Simulation summary

* Mg₃BN₃ (P6₃/mmc): the study of doping limits (r2SCAN, against HSE06's band edges) n-type doping limit below the conduction band minimum -1.20 eV, VBM-referenced Fermi energy at the hole-doping limit 0.42 eV